DFT results

We ran PET-MAD-S 1.6 (machine-learned potential) on monoclinic N8SiSn5 in Pm, monoclinic (remark: doubtful: the cell and its end members may not have kept one structure) and found that its mixing energy relative to Si3N4 and Sn3N4 in the P63/m structure is 79.45 meV/atom.